{"formula": "BaMoO3", "sg": "C222_1", "xc": "r2SCAN+U", "mean phonon frequency (Ba) [cm-1]": 87, "mean phonon frequency (Mo) [cm-1]": 233, "mean phonon frequency (O) [cm-1]": 387}
{"formula": "Co4B6O13", "sg": "I-43m", "xc": "r2SCAN+U", "mean phonon frequency (Co) [cm-1]": 218, "mean phonon frequency (B) [cm-1]": 849, "mean phonon frequency (O) [cm-1]": 587}